Computed values

Within DFT (PBEsol), Sc4Zn (#139) (wavelength: 633, thickness: 10) is found to have a lowest principal plasma energy of 2.39 eV, an intermediate principal plasma energy normalized to the largest of 1, a power reflection coefficient at 633 nm of 50 %, a Q_LSP (−ε′/ε″) at 633 nm of 0.06, a color coordinate L* of 76 and an a* (CIE 1976 L*a*b*) of 1.

AlB2 (P6/mmm) (wavelength: 215, thickness: 10) was studied in r2SCAN meta-GGA, where its lowest principal plasma energy equals 8.44 eV, its intermediate principal plasma energy normalized to the largest equals 0.80, its width of the transparency window above the lowest plasmon equals 0.70 eV, its power reflection coefficient at 215 nm equals 45 %, its Q_LSP (−ε′/ε″) at 215 nm equals 0.00 and its color coordinate L* equals 81.

Within DFT (PBEsol), Ni3Sn-type InTi3 (wavelength: 532, thickness: 10) is found to have a lowest principal plasma energy of 1.87 eV, an intermediate principal plasma energy normalized to the largest of 0.68, a power reflection coefficient at 532 nm of 56 %, a Q_LSP (−ε′/ε″) at 532 nm of 0.043, a color coordinate L* of 79 and an a* (CIE 1976 L*a*b*) of -2.

In11S16 (#115) was studied in r2SCAN meta-GGA, where its lowest principal plasma energy equals 1.70 eV, its intermediate principal plasma energy normalized to the largest equals 1, its solar absorptance α_s (flat surface) equals 80 %, its daylight transmittance at a film thickness of 10 nm equals 87 %, its Q_LSP (−ε′/ε″) at 633 nm equals 0.00 and its power reflection coefficient at 633 nm equals 18 %.

Within r2SCAN meta-GGA, AuGaK2 (#160) is found to have a lowest principal plasma energy of 3.26 eV, an intermediate principal plasma energy normalized to the largest of 1, a solar absorptance α_s (flat surface) of 33 %, a daylight transmittance at a film thickness of 10 nm of 53 %, a Q_LSP (−ε′/ε″) at 633 nm of 0.34 and a power reflection coefficient at 633 nm of 54 %.

Within DFT (PBEsol), ZrTa3N4 (Pm-3m) (wavelength: 633, thickness: 10) is found to have a lowest principal plasma energy of 10.15 eV, an intermediate principal plasma energy normalized to the largest of 1, a power reflection coefficient at 633 nm of 91 %, a Q_LSP (−ε′/ε″) at 633 nm of 3.96, a color coordinate L* of 96 and an a* (CIE 1976 L*a*b*) of -2.

Within DFT (PBEsol), Ge2Y (#65) (wavelength: 633, thickness: 10) is found to have a lowest principal plasma energy of 2.98 eV, an intermediate principal plasma energy normalized to the largest of 0.88, a power reflection coefficient at 633 nm of 62 %, a Q_LSP (−ε′/ε″) at 633 nm of 0.28, a color coordinate L* of 81 and an a* (CIE 1976 L*a*b*) of 1.

MgPd5Te (#123) (wavelength: 500, thickness: 10) was studied in r2SCAN meta-GGA, where its lowest principal plasma energy equals 3.00 eV, its intermediate principal plasma energy normalized to the largest equals 0.74, its power reflection coefficient at 500 nm equals 61 %, its Q_LSP (−ε′/ε″) at 500 nm equals 0.57, its color coordinate L* equals 83 and its a* (CIE 1976 L*a*b*) equals 0.00.

Sn5SbTe4 (I4/m) (wavelength: 633, thickness: 10) was studied in r²SCAN+rVV10, where its lowest principal plasma energy equals 3.65 eV, its intermediate principal plasma energy normalized to the largest equals 0.82, its power reflection coefficient at 633 nm equals 78 %, its Q_LSP (−ε′/ε″) at 633 nm equals 0.77, its color coordinate L* equals 88 and its a* (CIE 1976 L*a*b*) equals 5.

ordered Zr0.75Ti0.25N (#166) was studied in r2SCAN meta-GGA, where its lowest principal plasma energy equals 6.99 eV, its intermediate principal plasma energy normalized to the largest equals 0.97, its solar absorptance α_s (flat surface) equals 15 %, its daylight transmittance at a film thickness of 10 nm equals 66 %, its Q_LSP (−ε′/ε″) at 633 nm equals 5.95 and its power reflection coefficient at 633 nm equals 92 %.

SrRhP (P213) (wavelength: 633, thickness: 10) was studied in r2SCAN meta-GGA, where its lowest principal plasma energy equals 2.42 eV, its intermediate principal plasma energy normalized to the largest equals 1, its power reflection coefficient at 633 nm equals 48 %, its Q_LSP (−ε′/ε″) at 633 nm equals 0.00, its color coordinate L* equals 75 and its a* (CIE 1976 L*a*b*) equals -3.

Pd6SnBi2 (Pnma) (wavelength: 633, thickness: 10) was studied in r²SCAN+rVV10, where its lowest principal plasma energy equals 3.22 eV, its intermediate principal plasma energy normalized to the largest equals 0.95, its power reflection coefficient at 633 nm equals 60 %, its Q_LSP (−ε′/ε″) at 633 nm equals 0.31, its color coordinate L* equals 80 and its a* (CIE 1976 L*a*b*) equals 0.00.

BiO4Re (#63) was studied in r2SCAN meta-GGA, where its lowest principal plasma energy equals 0.63 eV, its intermediate principal plasma energy normalized to the largest equals 0.80, its solar absorptance α_s (flat surface) equals 52 %, its daylight transmittance at a film thickness of 10 nm equals 69 %, its Q_LSP (−ε′/ε″) at 633 nm equals 0.47 and its power reflection coefficient at 633 nm equals 51 %.

InPtSr (#62) (wavelength: 827, thickness: 10) was studied in r2SCAN meta-GGA, where its lowest principal plasma energy equals 3.42 eV, its intermediate principal plasma energy normalized to the largest equals 0.74, its power reflection coefficient at 827 nm equals 62 %, its Q_LSP (−ε′/ε″) at 827 nm equals 0.56, its color coordinate L* equals 72 and its a* (CIE 1976 L*a*b*) equals 8.

BiO8Sr6 (#225) was studied in r2SCAN meta-GGA, where its lowest principal plasma energy equals 1.23 eV, its intermediate principal plasma energy normalized to the largest equals 1, its solar absorptance α_s (flat surface) equals 89 %, its daylight transmittance at a film thickness of 10 nm equals 92 %, its Q_LSP (−ε′/ε″) at 633 nm equals 0.00 and its power reflection coefficient at 633 nm equals 11 %.

Within DFT (PBEsol), Y4Bi3Te (I4/mmm) (wavelength: 555, thickness: 200) is found to have a lowest principal plasma energy of 3.25 eV, an intermediate principal plasma energy normalized to the largest of 1, a power reflection coefficient at 555 nm of 43 %, a Q_LSP (−ε′/ε″) at 555 nm of 0.00, a color coordinate L* of 71.5 and an a* (CIE 1976 L*a*b*) of -1.

Ti2CN (Imma) (wavelength: 633, thickness: 10) was studied in DFT (PBEsol), where its lowest principal plasma energy equals 5.60 eV, its intermediate principal plasma energy normalized to the largest equals 0.99, its power reflection coefficient at 633 nm equals 29 %, its Q_LSP (−ε′/ε″) at 633 nm equals 0.00, its color coordinate L* equals 64 and its a* (CIE 1976 L*a*b*) equals -2.

Within r²SCAN+rVV10, Cs6ScS4 (P63mc) is found to have a lowest principal plasma energy of 0.10 eV, an intermediate principal plasma energy normalized to the largest of 0.09, a solar absorptance α_s (flat surface) of 88 %, a daylight transmittance at a film thickness of 10 nm of 94 %, a Q_LSP (−ε′/ε″) at 633 nm of 0.00 and a power reflection coefficient at 633 nm of 8 %.

Within r²SCAN+rVV10, TlSn2Se3 (Immm) is found to have a lowest principal plasma energy of 3.66 eV, an intermediate principal plasma energy normalized to the largest of 0.73, a solar absorptance α_s (flat surface) of 50 %, a daylight transmittance at a film thickness of 10 nm of 16 %, a Q_LSP (−ε′/ε″) at 633 nm of 0.00 and a power reflection coefficient at 633 nm of 49 %.

Within DFT (PBEsol), C4Nb3Ti (#65) (wavelength: 555, thickness: 200) is found to have a lowest principal plasma energy of 6.33 eV, an intermediate principal plasma energy normalized to the largest of 0.99, a power reflection coefficient at 555 nm of 37 %, a Q_LSP (−ε′/ε″) at 555 nm of 0.00, a color coordinate L* of 67.3 and an a* (CIE 1976 L*a*b*) of 3.

NiSr2 (#62) (wavelength: 633, thickness: 10) was studied in r²SCAN+rVV10, where its lowest principal plasma energy equals 1.27 eV, its intermediate principal plasma energy normalized to the largest equals 0.98, its power reflection coefficient at 633 nm equals 50 %, its Q_LSP (−ε′/ε″) at 633 nm equals 0.34, its color coordinate L* equals 75 and its a* (CIE 1976 L*a*b*) equals 1.

Within DFT (PBEsol), AuLi2Sn (#216) (wavelength: 633, thickness: 10) is found to have a lowest principal plasma energy of 6.75 eV, an intermediate principal plasma energy normalized to the largest of 1, a width of the transparency window above the lowest plasmon of 0.00 eV, a power reflection coefficient at 633 nm of 66 %, a Q_LSP (−ε′/ε″) at 633 nm of 1.77 and a color coordinate L* of 56.

Zr5Si3N (P63/mcm) (wavelength: 920, thickness: 10) was studied in r2SCAN meta-GGA, where its lowest principal plasma energy equals 2.21 eV, its intermediate principal plasma energy normalized to the largest equals 0.65, its power reflection coefficient at 920 nm equals 49 %, its Q_LSP (−ε′/ε″) at 920 nm equals 0.00, its color coordinate L* equals 75 and its a* (CIE 1976 L*a*b*) equals 1.

Within DFT (PBEsol), Ge3Mo5 (#140) (wavelength: 250, thickness: 10) is found to have a lowest principal plasma energy of 3.01 eV, an intermediate principal plasma energy normalized to the largest of 0.90, a power reflection coefficient at 250 nm of 49 %, a Q_LSP (−ε′/ε″) at 250 nm of 0.1177, a color coordinate L* of 81 and an a* (CIE 1976 L*a*b*) of -3.